First-principles data

| crystal | symmetry | case | observed | functional | remark | result |
|---|---|---|---|---|---|---|
| AuYSi | #186 | - | - | GGA-PBE | - | net moment 0.0 μB/atom |
| Nb$_{2}$Ti$_{3}$ZnO$_{12}$ | #65 | - | - | r²SCAN | - | energy of formation -2.9 eV/atom |
| HfBeF$_{6}$ | #148 | - | - | r²SCAN | without LO-TO splitting | top optical phonon 680 cm-1 |
| ZrGe | #63 | - | - | r²SCAN | - | energy of formation -0.9 eV/atom |
| CuRuLa$_{2}$H$_{2}$ | #160 | - | - | r²SCAN | - | energy of formation -0.3 eV/atom |
| BaSbSe$_{2}$I | #63 | gap: HSE06, wavelength: 589, thickness: 500 | - | GGA-PBE | - | calculated Kane energy of the transition across the least direct gap 0.00 eV |
| alpha-P3N5 | C2/c | - | P3N5 (amorphous): optical gap = 5.1 eV (film, approximate value) | HSE | - | calculated band gap 5.1 eV |
| AgWO$_{3}$(OH)·H$_{2}$O | #4 | - | - | r²SCAN+rVV10 | - | volume 10 Å³/atom |
| MnLiSb | #216 | - | - | HSE | - | calculated least direct gap 1.47 eV |
| SrCaSi2N4 | I-4 | - | - | HSE | - | calculated least direct gap 5.21 eV |
| Zn3TeO6 | R3 | - | - | DD-r²SCANH with spin-orbit coupling | - | excess of the least direct gap over the band gap by DD-r2SCANH 0.03 eV |
| Mo$_{2}$ZnMgO$_{8}$ | #12 | - | - | r²SCAN | - | energy of formation -2.2 eV/atom |
| Cs2SnICl3 | Cmc21 | - | - | DD-r²SCANH with spin-orbit coupling | - | calculated band gap 3.2 eV |
| GaBiO$_{3}$ | #161 | - | - | DD-r²SCANH with spin-orbit coupling | - | calculated band gap 4.4 eV |
| AuCuS | #63 | - | - | HSE | - | calculated band gap 0.8 eV |
| CdLiNaO$_{2}$ | #156 | - | - | evGW0 | - | calculated band gap 3.1 eV |